Computed values

Task: estimate the optB88-vdW//rev-vdW-DF2 result for an adlayer of NH2 on Al/Cu-terminated η2-CuAl(001) (axes b < c < a) (1.23 nm² cell) (remark: not checked against measurements; the surface itself rearranges; at best metastable in rev-vdW-DF2; may be far too high, as forms that rebuild the surface were set aside).
Answer: mean reaction energy per adsorbate for forming the adlayer from NH3(g) and H2(g), at 9.7 nm⁻² -0.83 eV

Task: estimate the r2SCAN+rVV10//rev-vdW-DF2 result for an adlayer of Al(CH3) on Al/Cu-terminated θ-CuAl2(101) (1.41 nm² cell) (remark: not checked against measurements).
Answer: average formation energy per adsorbate at a coverage of 0.7 nm⁻², relative to bulk Al and gas-phase CH4 and H2 0.13 eV, average formation energy per adsorbate at a coverage of 4.3 nm⁻², relative to bulk Al and gas-phase CH4 and H2 0.11 eV, average formation energy per adsorbate at a coverage of 5.7 nm⁻², relative to bulk Al and gas-phase CH4 and H2 0.10 eV, average formation energy per adsorbate at a coverage of 7.1 nm⁻², relative to bulk Al and gas-phase CH4 and H2 0.08 eV, average formation energy per adsorbate at a coverage of 8.5 nm⁻², relative to bulk Al and gas-phase CH4 and H2 0.16 eV and average formation energy per adsorbate at a coverage of 9.9 nm⁻², relative to bulk Al and gas-phase CH4 and H2 0.28 eV